Computed values

r²SCAN gives the Er-Pt compound ErPt in Pnma a nearest neighbours (Er–Pt) of 2.83 Å.
r²SCAN predicts that the Y-Ni-Zn compound Y2NiZn5 in Cmcm has a states at the Fermi level per eV per atom of its element (Y 4d) of 0.82, a states at the Fermi level per eV per atom of its element (Ni 3d) of 0.46 and a states at the Fermi level per eV per atom of its element (Zn 3d) of 0.009.
r²SCAN gives SrCaZnF6 in P-31c an elastic constant (C11) of 106 GPa, an elastic constant (C12) of 60.1 GPa, an elastic constant (C13) of 54.5 GPa, an elastic constant (C33) of 65.3 GPa, an elastic constant (C44) of 37.7 GPa and an elastic constant (C15) of 8.8 GPa.
r²SCAN gives Ce2S3F in Ibam a states at the Fermi level of 1.65 per eV per atom.
r²SCAN predicts that the In-Ga compound InGa in Pmmm has a mean Bader charge (In) of 0.12 e and a mean Bader charge (Ga) of -0.12 e.
HSE06 gives Rb4CdPu3O12 in Im-3m a theoretical band gap of 2.00 eV.
r²SCAN+rVV10 predicts that the lithium indium bromide LiInBr4 in P-42c has a distance to the next valence band of 0.00 eV.
r²SCAN+rVV10 predicts that Ba3BeZr6Cl18 in R-3c has a theoretical band gap of 1.20 eV.
r²SCAN shifted to the HSE06 gap gives ZnP2N4 in R-3 a refractive index at long wavelengths of 2.03, an electronic permittivity of 4.13, a refractive index at 589 nm of 2.06, a birefringence at long wavelengths of 0.026, a birefringence at 589 nm of 0.027 and a Abbe number of 47.
r²SCAN+rVV10 predicts that RbNCl in P2_1/c has an electrons per atom (filled shells, Rb 4p) of 6.0, a band centre from the valence band top (filled shells, Rb 4p) of -8.37 eV, an electrons per atom (filled shells, N 2p) of 3.0, a band centre from the valence band top (filled shells, N 2p) of -5.69 eV, an electrons per atom (filled shells, Cl 3p) of 5.8 and a band centre from the valence band top (filled shells, Cl 3p) of -0.29 eV.
r²SCAN gives Ca2Pt3AlSi4 in P-4m2 a permittivity at 633 nm (ε1) of -6.2 and a permittivity at 633 nm (ε2) of 12.
r²SCAN gives the Y-V-Co compound Y3VCo8 in R3m a field gradient Vzz (V) of -5.37 ×10²¹ V/m², a field gradient's asymmetry (V) of 0.00, a quadrupole coupling size (V) of 6.75 MHz and a highest NQR line (V) of 1.45 MHz.
r²SCAN+rVV10 gives Cs2TlGe2I7 in C2/m an electrons per atom (filled shells, Cs 5p) of 6.0, a band centre from the valence band top (filled shells, Cs 5p) of -8.54 eV, an electrons per atom (filled shells, Tl 6s) of 2.0, a band centre from the valence band top (filled shells, Tl 6s) of -5.49 eV, an electrons per atom (filled shells, Tl 6p) of 0.7 and an electrons per atom (filled shells, Ge 4s) of 1.9.
r²SCAN gives the Er-Pt-Ga compound ErPtGa in Pnma a field gradient Vzz (Ga) of 8.39 ×10²¹ V/m², a field gradient's asymmetry (Ga) of 0.16, a quadrupole coupling size (Ga) of 34.7 MHz and a highest NQR line (Ga) of 17.4 MHz.
r²SCAN predicts that ScSi2 in I41/amd has a unscreened plasma energy of free electrons of 4.86 eV, a least unscreened plasma energy over polarisations of 2.71 eV, a lowest plasmon of 17.32 eV, a sunlight absorbed by an opaque piece of 41 %, a daylight through a 10 nm film of 24 % and a width of hyperbolic range of 0.00 eV.
r²SCAN+rVV10 predicts that C6H7AuN4 in P-1 has an electrons per atom (filled shells, Au 5d) of 9.5, a band centre from the valence band top (filled shells, Au 5d) of -2.09 eV, an electrons per atom (filled shells, C 2p) of 2.7, a band centre from the valence band top (filled shells, C 2p) of -4.43 eV, an electrons per atom (filled shells, N 2p) of 3.4 and a band centre from the valence band top (filled shells, N 2p) of -3.85 eV.
r²SCAN gives the potassium platinum germanide KPt5Ge2 in Immm a width of hyperbolic range of 0.00 eV and a mean interband ε2 from 800 to 2500 nm of 30.
r²SCAN gives the Mg-Pd-Ga compound MgPdGa5 in P4/mmm a states at the Fermi level per eV per atom of its element (Pd 4d) of 0.19, a states at the Fermi level per eV per atom of its element (Ga 4s) of 0.12 and a states at the Fermi level per eV per atom of its element (Ga 4p) of 0.24.
r²SCAN gives the Pd-Pt-Al compound PdPt14Al in Amm2 a field gradient Vzz (Pd) of 2.80 ×10²¹ V/m², a field gradient's asymmetry (Pd) of 0.07, a quadrupole coupling size (Pd) of 44.7 MHz, a highest NQR line (Pd) of 13.4 MHz, a field gradient Vzz (Al) of -0.51 ×10²¹ V/m² and a field gradient's asymmetry (Al) of 0.77.
r²SCAN predicts that NbV14W in Cmmm has a field gradient Vzz (Nb) of -2.79 ×10²¹ V/m², a field gradient's asymmetry (Nb) of 0.15, a quadrupole coupling size (Nb) of 21.6 MHz, a highest NQR line (Nb) of 3.58 MHz, a field gradient Vzz (W) of 2.83 ×10²¹ V/m² and a field gradient's asymmetry (W) of 0.35.
r²SCAN+rVV10 shifted to the HSE06 gap gives AgPb(BF4)F2 in P1 a refractive index at 589 nm (nearly perpendicular to the ab plane) of 1.59, a refractive index at 589 nm (at 5° from a) of 1.61 and a refractive index at 589 nm (at 9° from b) of 1.62.
r²SCAN+rVV10 gives C16H18NO3P in P-1 a volume of 9.0 Å³ per atom.
r²SCAN gives the Eu-Cd-Pb compound EuCdPb in P6_3mc a sizes of spin moments (with spin-orbit coupling, Eu) of 6.88 μB and a net spin moment (with spin-orbit coupling) of 7.00 μB per formula unit.
r²SCAN gives the Mo-Ni-Pt compound MoNi2Pt2 in C2/m a formation energy of -0.20 eV per atom.
r²SCAN predicts that the Sr-Pd-Al compound SrPdAl6 in P4/mmm has a permittivity at 633 nm (ε1) of 3.9 and a permittivity at 633 nm (ε2) of 19.
r²SCAN gives the scandium titanium ruthenium oxide ScTiRuO6 in P-31c a magnetic moment of 0.00 μB per atom.
r²SCAN predicts that the lanthanum magnesium germanide LaMg4Ge2 in P4_2/mnm has a mean Bader basin volume (La) of 25.6 Å³, a mean Bader basin volume (Mg) of 8.4 Å³ and a mean Bader basin volume (Ge) of 43.5 Å³.
r²SCAN predicts that Ba2MgC6O6N6 in R-3 has a shear modulus of 34.6 GPa, a Young's modulus of 89.4 GPa, a Poisson ratio of 0.29, a density of 3.83 g/cm³, a hydrostatic bulk modulus of 64.5 GPa and a universal anisotropy index of 4.3.
r²SCAN gives YAuOSe in P4/nmm an electrons per atom (filled shells, Y 4d) of 1.3, a band centre from the valence band top (filled shells, Y 4d) of -3.66 eV, an electrons per atom (filled shells, Au 5d) of 9.7, a band centre from the valence band top (filled shells, Au 5d) of -3.43 eV, an electrons per atom (filled shells, O 2p) of 4.9 and a band centre from the valence band top (filled shells, O 2p) of -3.47 eV.
r²SCAN gives the Ba-Ni-Sn compound Ba3Ni2Sn7 in Cmmm a width of hyperbolic range of 0.00 eV and a mean interband ε2 from 800 to 2500 nm of 32.
r²SCAN predicts that the Sr-Ca-Pd-In compound SrCaPd4In2 in P-6m2 has a width of hyperbolic range of 0.00 eV and a mean interband ε2 from 800 to 2500 nm of 16.
r²SCAN gives the K-Mg-Pb compound K2MgPb in Cmcm an energy above hull of 0.0 meV/atom, a cohesive energy of 1.80 eV/atom, a density of 3.22 g/cm³ and a formation energy with spin-orbit coupling of -0.260 eV/atom.